DFT results

Within a dielectric-dependent hybrid + SOC, a SrZr0.25Sn0.75O3/Sr0.5Pb0.5Zr0.5Ti0.5O3 heterostructure, strained to Sr0.5Pb0.5Zr0.5Ti0.5O3 (001) (remark: this method failed a lab check: barrier for electrons) is found to have a CBO (Sr0.5Pb0.5Zr0.5Ti0.5O3 − SrZr0.25Sn0.75O3) of -0.631 eV.
Within HSE06 + SOC, In0.6875Al0.25Ga0.0625Sb/In0.9375Al0.0625Sb on In0.5625Al0.4375Sb(001) is found to have a CBO (In0.9375Al0.0625Sb − In0.6875Al0.25Ga0.0625Sb) of -0.162 eV, a VBO (In0.6875Al0.25Ga0.0625Sb − In0.9375Al0.0625Sb) of -0.142 eV, a theoretical bandgap of In0.6875Al0.25Ga0.0625Sb of 0.537 eV and a theoretical bandgap of In0.9375Al0.0625Sb of 0.232 eV.
Within a dielectric-dependent hybrid + SOC, a LaScO3/BaTi0.25Ge0.75O3 heterostructure, strained to BaTi0.25Ge0.75O3 (001) (remark: this method failed a lab check: barrier for electrons) is found to have a CBO (BaTi0.25Ge0.75O3 − LaScO3) of -3.161 eV.
an Al0.9375Ga0.0625As0.3125Sb0.6875/GaAs0.375Sb0.625 heterostructure, strained to GaAs0.375Sb0.625 (001) was studied in HSE06 + SOC, where its CBO (GaAs0.375Sb0.625 − Al0.9375Ga0.0625As0.3125Sb0.6875) equals -0.471 eV, its VBO (Al0.9375Ga0.0625As0.3125Sb0.6875 − GaAs0.375Sb0.625) equals -0.319 eV, its theoretical bandgap of Al0.9375Ga0.0625As0.3125Sb0.6875 equals 1.407 eV and its theoretical bandgap of GaAs0.375Sb0.625 equals 0.616 eV.